* a-InGaZnO4, Zn atom (bonded to 4 O; 3.85 Å from the defect) at interstitial H (charge +1; as a hydroxyl; nearest metals Zn at 2.3 Å, Ga at 2.5 Å, Zn at 2.6 Å, Ga at 2.7 Å and Zn at 3.4 Å): r²SCAN (remark: not checked against measurements; a learned potential made the glass; without the cell's charged background, about 0.2 eV higher per unit of positive charge; with the core hole its sign may differ) Zn 1s BE shift (initial state only) vs. mean Zn BE of the defect-free film -0.07 eV, Zn 1s binding energy shift in the initial-state approximation, relative to the same atom without the defect 0.04 eV
* Sr(C5Me5)2 adsorbed on α-cristobalite SiO2(101) with 4.9 single silanols per nm², molecular adsorption, coverage 0.61 nm⁻²: r2SCAN+rVV10 (remark: at best metastable, as a reacted form is lower in r2SCAN+rVV10) shortest adsorbate–surface Sr–O distance 2.79 angstrom, largest change in Sr–C bond distance upon adsorption 0.308 angstrom, largest change in C-C bond length on adsorption -0.012 angstrom